{"formula": "hydroxylated (101) surface of α-cristobalite SiO2 with 4.9 single silanol groups nm⁻²", "case": "etch step (*O)SiF3 + HF(g) → *OH + SiF4(g) (HF breaking the last Si-O back bond; once the site has reacted with 2 HF), 1.63 nm² cell", "xc": "transition-state theory on rev-vdW-DF2//r2SCAN+rVV10", "remark": "r2SCAN+rVV10 missed its lab check on barriers", "log10 of the reaction rate per free site (s⁻¹) from the gas at 1 Torr and 250 °C": -4.0, "log10 of the reaction rate per free site (s⁻¹) from the gas at 1 Torr and 600 °C": -1.5, "base-10 logarithm of the forward rate constant in s⁻¹ at 25 °C, with the adsorbed state as the initial state": -9.1, "base-10 logarithm of the forward rate constant in s⁻¹ at 250 °C, with the adsorbed state as the initial state": 0.1, "base-10 logarithm of the forward rate constant in s⁻¹ at 600 °C, with the adsorbed state as the initial state": 5.0}
{"formula": "Si(100)-(2×1), with one H on each dimer atom", "case": "etch step (*Si)2(*SiH)GeF + HF(g) → (*Si)2GeF2 + *SiH2 (HF breaking the Ge-Si dimer bond; Ge in place of the reacting Si atom), 1.18 nm² cell", "xc": "transition-state theory on r2SCAN+rVV10", "remark": "this method missed its lab check on barriers", "log10 of the reaction rate per free site (s⁻¹) from the gas at 1 Torr and 25 °C": -14.3, "log10 of the reaction rate per free site (s⁻¹) from the gas at 1 Torr and 250 °C": -6.8, "log10 of the reaction rate per free site (s⁻¹) from the gas at 1 Torr and 600 °C": -2.7, "base-10 logarithm of the forward rate constant in s⁻¹ at 25 °C, with the adsorbed state as the initial state": -12.0, "base-10 logarithm of the forward rate constant in s⁻¹ at 250 °C, with the adsorbed state as the initial state": -1.4, "base-10 logarithm of the forward rate constant in s⁻¹ at 600 °C, with the adsorbed state as the initial state": 4.2}
{"formula": "Si0.5Ge0.5(100) 2×1 with a single H bonded to each dimer atom", "case": "etch step (*Ge)2Ge(OH)2 + H2O(g) → (*Ge)Ge(OH)3 + *GeH (H2O breaking the Ge-Ge back bond; once the site has reacted with 1 H2O), 1.22 nm² cell", "xc": "transition-state theory on RPBE//r2SCAN+rVV10", "remark": "r2SCAN+rVV10 missed its lab check on barriers; one random arrangement of the alloy", "log10 of the reaction rate per free site (s⁻¹) from the gas at 1 Torr and 25 °C": -19.2, "log10 of the reaction rate per free site (s⁻¹) from the gas at 1 Torr and 250 °C": -9.9, "log10 of the reaction rate per free site (s⁻¹) from the gas at 1 Torr and 600 °C": -4.8}
{"formula": "otherwise hydrogen-covered germanium (001)-(2×1) surface", "case": "reaction SbH3(g) → SbH2* + H* (dissociative adsorption) at the two atoms of one dimer (bare Ge and bare Ge), 2.56 nm² cell", "xc": "transition-state theory on RPBE//r2SCAN+rVV10", "remark": "r2SCAN+rVV10 missed its lab check on barriers", "log10 of the reaction rate per free site in s⁻¹ from the gas at 1 Torr and 300 °C": -0.5, "log10 of the reaction rate per free site in s⁻¹ from the gas at 1 Torr and 400 °C": -0.1, "log10 of the reaction rate per free site in s⁻¹ from the gas at 1 Torr and 500 °C": 0.2, "base-10 logarithm of the rate constant (s⁻¹) at 300 °C, with the adsorbed state as the initial state": 8.6}
{"formula": "β-Si3N4(0001) with surface group densities of 6.0 nm⁻² for NH2 and 6.0 nm⁻² for NH", "case": "etch step (*N)2(*NH)GeF + HF(g) → (*N)2GeF2···*NH2 (HF adding across the Ge-N back bond (to *NH); Ge in place of the reacting Si atom), 1.50 nm² cell", "xc": "transition-state theory on r2SCAN+rVV10", "remark": "this method missed its lab check on barriers; a higher saddle may lie on the way", "log10 of the reaction rate per free site in s⁻¹ from the gas phase at 1 Torr and 250 °C": -0.2, "log10 of the reaction rate per free site in s⁻¹ from the gas phase at 1 Torr and 600 °C": 0.8, "log10 of the forward rate constant (s⁻¹) at 25 °C, starting from the adsorbed reactant": -4.6, "log10 of the forward rate constant (s⁻¹) at 250 °C, starting from the adsorbed reactant": 2.7, "log10 of the forward rate constant (s⁻¹) at 600 °C, starting from the adsorbed reactant": 6.6}
{"formula": "bare MgO(100)", "case": "etch step SOCl2(g) → Cl (on 1 Mg) + SOCl (on 2 Mg and 1 O) (SOCl2 breaking its S-Cl bond), 1.41 nm² cell", "xc": "transition-state theory on HSE06-D3(BJ)//r2SCAN+rVV10", "remark": "not checked against measurements; a lower path may exist", "log10 of the reaction rate per free site in s⁻¹ from the gas phase at 1 Torr and 250 °C": 1.2, "log10 of the reaction rate per free site in s⁻¹ from the gas phase at 1 Torr and 600 °C": 1.1, "log10 of the forward rate constant (s⁻¹) at 25 °C, starting from the adsorbed reactant": -0.4, "log10 of the forward rate constant (s⁻¹) at 250 °C, starting from the adsorbed reactant": 5.0, "log10 of the forward rate constant (s⁻¹) at 600 °C, starting from the adsorbed reactant": 7.9}
{"formula": "fluorine-passivated wurtzite ZnO(10-10) with 11.9 fluorine atoms per nm²", "case": "ligand transfer F* + CCl4 → Cl* + CFCl3, which hands Cl to a top Zn atom (originally bonded to 4 F and 1 O), 1.34 nm² cell", "xc": "transition-state theory on HSE06-D3(BJ)//r2SCAN+rVV10", "remark": "r2SCAN+rVV10 missed its lab check on barriers; a higher saddle may lie on the way; the surface is metastable, as it has a lower form", "log10 of the reaction rate per free site (s⁻¹) from the gas at 1 Torr and 150 °C": -2.9, "log10 of the reaction rate per free site (s⁻¹) from the gas at 1 Torr and 250 °C": -1.9, "log10 of the reaction rate per free site (s⁻¹) from the gas at 1 Torr and 350 °C": -1.3, "base-10 logarithm of the forward rate constant in s⁻¹ at 150 °C, with the adsorbed state as the initial state": 3.0, "base-10 logarithm of the forward rate constant in s⁻¹ at 250 °C, with the adsorbed state as the initial state": 4.8, "base-10 logarithm of the forward rate constant in s⁻¹ at 350 °C, with the adsorbed state as the initial state": 6.0}
{"formula": "4H-SiC(0001) with one OH bonded to every surface silicon atom", "case": "etch step (*C)3Si(OH) + HBr(g) → (*C)2SiBr(OH) + *CH (HBr breaking the Si-C back bond), 0.98 nm² cell", "xc": "transition-state theory on rev-vdW-DF2//r2SCAN+rVV10", "remark": "r2SCAN+rVV10 missed its lab check on barriers; on the hexagonally stacked one of this polytype's two terraces", "log10 of the reaction rate per free site in s⁻¹ from the gas phase at 1 Torr and 25 °C": -55.8, "log10 of the reaction rate per free site in s⁻¹ from the gas phase at 1 Torr and 250 °C": -31.0, "log10 of the reaction rate per free site in s⁻¹ from the gas phase at 1 Torr and 600 °C": -17.8, "log10 of the forward rate constant (s⁻¹) at 25 °C, starting from the adsorbed reactant": -50.2, "log10 of the forward rate constant (s⁻¹) at 250 °C, starting from the adsorbed reactant": -23.6, "log10 of the forward rate constant (s⁻¹) at 600 °C, starting from the adsorbed reactant": -9.5}
{"formula": "HfF4(100) with an extra HfF4 formula unit", "case": "ligand transfer F* + SiHCl(CH3)2 → Cl* + SiHF(CH3)2, which hands Cl to the added Hf atom (originally bonded to 6 F), 1.52 nm² cell", "xc": "transition-state theory on rev-vdW-DF2//r2SCAN+rVV10", "remark": "r2SCAN+rVV10 missed its lab check on barriers", "log10 of the reaction rate per free site (s⁻¹) from the gas at 1 Torr and 150 °C": -1.8, "log10 of the reaction rate per free site (s⁻¹) from the gas at 1 Torr and 250 °C": -1.5, "log10 of the reaction rate per free site (s⁻¹) from the gas at 1 Torr and 350 °C": -1.2, "base-10 logarithm of the forward rate constant in s⁻¹ at 150 °C, with the adsorbed state as the initial state": 3.8, "base-10 logarithm of the forward rate constant in s⁻¹ at 250 °C, with the adsorbed state as the initial state": 5.4, "base-10 logarithm of the forward rate constant in s⁻¹ at 350 °C, with the adsorbed state as the initial state": 6.5}
{"formula": "bare α-Al2O3(0001)", "case": "etch step CCl4(g) → CCl3 (near the surface, with no covalent bond to it) + Cl (on 1 Al), where the CCl3 is held as a cation (CCl4 breaking its C-Cl bond), 1.37 nm² cell", "xc": "transition-state theory on r2SCAN+rVV10", "remark": "not checked against measurements", "log10 of the reaction rate per free site (s⁻¹) from the gas at 1 Torr and 600 °C": 3.6, "base-10 logarithm of the forward rate constant in s⁻¹ at 25 °C, with the adsorbed state as the initial state": 6.7, "base-10 logarithm of the forward rate constant in s⁻¹ at 250 °C, with the adsorbed state as the initial state": 9.2, "base-10 logarithm of the forward rate constant in s⁻¹ at 600 °C, with the adsorbed state as the initial state": 10.5}